Computed values

ordered GeS₀.₅Se₀.₅, 2D form, uniaxial Δa/a0 = +2%, with a the shortest lattice vector by DFT-PBE → calculated band-gap energy 1.07 eV
Te₃MoO₁₂ [Im3̄m] by HSE06@PBE → calculated smallest direct gap 2.016 eV